{"compound": "HfSnTeSSe2", "space_group": "P1, #1", "method": "PET-OMat-S (machine-learned potential)", "mixing enthalpy with respect to C2 HfSnS2Se2 and C2 HfSnTe2Se2 [meV per atom]": 3.124}